First-principles data

r²SCAN predicts that the (B_Si + Va_O) complex in alpha-quartz SiO2 (charge +1, atom: B with 3 O at 1.35 to 1.37 Å, part of the defect) has a Bader charge of B (ground state) of 2.39 e.
LAK ΔSCF on r2SCAN geometries predicts that amorphous InGaZnO4 of low density (4.75 g/cm³) (defect-free) (remark: such values missed their lab check; a learned potential made the glass) has a change in the mean binding-energy difference O 1s less Ga 2p (relative to crystalline β-Ga2O3, mean over 8 quenched samples) of -0.21 eV, a change in the mean binding-energy difference O 1s less Ga 2p (relative to crystalline β-Ga2O3, lowest of 8 quenched samples) of -0.30 eV, a change in the mean binding-energy difference O 1s less Ga 2p (relative to crystalline β-Ga2O3, highest of 8 quenched samples) of -0.10 eV, a scatter (1σ) of the change in the mean binding-energy difference O 1s less Ga 2p (over 8 quenched samples) of 0.07 eV, a change in the mean binding-energy difference O 1s less In 3d (relative to crystalline In2O3, mean over 8 quenched samples) of 0.14 eV and a change in the mean binding-energy difference O 1s less In 3d (relative to crystalline In2O3, lowest of 8 quenched samples) of 0.07 eV.